Simulation summary

Calculations on the (100) face of GdOs<sub>2</sub>Si<sub>2</sub> (space group I4/mmm, No. 139) (4.1 Å film) with DFT (PBEsol) yield a workfunction of 4.45 eV.